Crystal & Space group & Case & Theory & Remark & Result \\
\hline
elementary step hfac* + NH3* → H(hfac)* + NH2* over Rh(211) & - & Hhfac: hexafluoroacetylacetone (enol), hfac: hexafluoroacetylacetonate & r2SCAN+rVV10//rev-vdW-DF2 & the same calculation in rev-vdW-DF2 missed its lab check; a lower minimum lies just before the saddle; the slab's lower magnetic state isn't used & activation barrier from reactants adsorbed at infinite separation 0.96 eV \\
ZrO2 & No. 29 & Ca-on-Zr substitution & HSE06 & - & nearest-neighbour Ca–O distance, charge state 0 2.14 Å; Ca off-site displacement, q = 0 0.23 Å; nearest-neighbour Ca–O distance, charge state -2 2.21 Å; Ca off-site displacement, q = -2 0.05 Å \\